DFT results

At the r2SCAN level, MgPaUO6 (space group P-31c) shows an EFG tensor eigenvalue V$_{zz}$ for Mg of 0.27 ×10²¹ V/m², a η of the EFG at Mg of 0.00, a Mg quadrupolar coupling constant C$_Q$ (absolute value) of 1.28 MHz, a frequency of the uppermost Mg NQR line of 0.384 MHz, an EFG tensor eigenvalue V$_{zz}$ for O of -2.01 ×10²¹ V/m² and a η of the EFG at O of 0.57.
At the r2SCAN level, AuNb$_3$Ta$_4$ (space group Pmmm) shows a Bader volume averaged over Ta sites of 17.5 Å^3, a Bader volume averaged over Nb sites of 16.8 Å^3 and a Bader volume averaged over Au sites of 22.0 Å^3.
At the HSE06 level, VTaSr$_2$O$_6$ (space group P2$_1$/c) shows a bandgap calculated with spin–orbit coupling (SOC) of 2.32 eV.
At the r2SCAN shifted to the HSE06 gap level, Th$_3$N$_4$ (space group R$\bar{3}$m) shows a zero-frequency electronic refractive index of 2.72, an ε$_∞$ of 7.37, an optical constant n at 589 nm of 2.89, a long-wavelength birefringence of 0.083, a birefringence at 589 nm of 0.091 and an energy at which direct absorption first reaches 1 per micrometre of 3.13 eV.
At the r2SCAN + SOC level, Nb$_3$CrSe$_6$ (space group P6$_3$22) shows a magnetocrystalline anisotropy coefficient of -0.49 MJ/m³, a MAE of -0.62 meV per magnetic atom and a spin magnetization μ₀M of 0.17 T.
According to r2SCAN, AgPdMg (space group P6$_3$/mmc) has an ε″ (interband, 0.5 eV) of 38, an ε″ (interband, 0.75 eV) of 14, an ε″ (interband, 1 eV) of 6.2, an ε″ (interband, 1.25 eV) of 3.5, an ε″ (interband, 1.5 eV) of 2.4 and an ε″ (interband, 2 eV) of 2.8.
According to r2SCAN, Sn$_2$Pt$_3$Pd$_3$ (space group Pmmm) has a R(450 nm) of 62 %, a R(550 nm) of 64 %, a R(633 nm) of 66 % and a R(650 nm) of 66 %.
According to r2SCAN+U shifted to the HSE06 gap, In$_2$NiGeO$_6$ (space group R3) has a refractive index perpendicular to the c axis at 589 nm of 2.07 and a c-axis refractive index at 589 nm of 2.02.
According to r2SCAN, BiSn$_5$In$_4$ (space group P4/mmm) has a Sn 5p PDOS per atom integrated over occupied states of 2.2, a centroid of the occupied Sn 5p PDOS (E$_F$ = 0) of -3.13 eV, a Bi 6s PDOS per atom integrated over occupied states of 1.9, a centroid of the occupied Bi 6s PDOS (E$_F$ = 0) of -10.92 eV, a Bi 6p PDOS per atom integrated over occupied states of 3.0 and a centroid of the occupied Bi 6p PDOS (E$_F$ = 0) of -2.96 eV.
According to r2SCAN+rVV10, ULi$_2$Cs$_2$Se$_4$ (space group C2/m) has a selenium 4p band centre (filled states only, valence band top at zero) of -2.08 eV.
According to r2SCAN, SrNiPtSi2 (space group I-4m2) has a density of states at the Fermi energy including spin-orbit interaction of 0.55 per eV per atom.
At the r2SCAN level, SnNi$_9$Ge$_2$ (space group P4/mmm) shows a CIE L* of 86, a CIE 1976 a* coordinate of -1, a b* of 9 and a chroma C* of 9.